First-principles data

Within DFT (PBEsol), SrRh2Zn (R-3m) is found to have an atomic volume of 21.7 Å3/atom.
Pd2AuGa2 (P4/mbm) was studied in PET-OMat-S (machine-learned potential), where its atomic volume equals 15.9 Å3/atom.
Within r2SCAN meta-GGA, Nb1 Ru5 Ta2 Ti2 (#123) is found to have an atomic volume of 15.3 Å3/atom.
KLiZnTe2 (C2/m) was studied in DFT (PBEsol), where its atomic volume equals 28.8 Å3/atom.
Within PET-OMat-S (machine-learned potential), S1 Se1 Si4 Te2 Zr4 (#107) is found to have an atomic volume of 20.4 Å3/atom.
Within DFT (PBEsol), UV2O6 (C2/m) is found to have an atomic volume of 11.6 Å3/atom.
Ir1 V11 (#71) was studied in SevenNet-0 (machine-learned potential), where its atomic volume equals 13.5 Å3/atom.
Within PET-MAD-S 1.6 (machine-learned potential), KClF6 (R-3) is found to have an atomic volume of 13.8 Å3/atom.
Within DFT (PBEsol), In10 La2 Mn1 Re1 (#139) is found to have an atomic volume of 24.1 Å3/atom.
Within PET-MAD-S 1.6 (machine-learned potential), Br2 H1 K1 (#140) is found to have an atomic volume of 27.7 Å3/atom.
Cd1 S2 Te3 Zn4 (#8) was studied in Stillinger-Weber (force field), where its atomic volume equals 25.8 Å3/atom.
Within DFT (PBEsol), Nb2TaMo3W3 (Cm) is found to have an atomic volume of 16.1 Å3/atom.
Within r2SCAN meta-GGA, Ga1 Ni2 Sb1 Zr2 (#122) is found to have an atomic volume of 18.0 Å3/atom.
Within r2SCAN meta-GGA, WMo2Cr (P4/mmm) is found to have an atomic volume of 14.7 Å3/atom.
Cs2RbMnO4 (Imm2) was studied in r2SCAN meta-GGA, where its atomic volume equals 22.7 Å3/atom.
Within DFT (PBEsol), Cd3HgZnS5 (R3m) is found to have an atomic volume of 23.7 Å3/atom.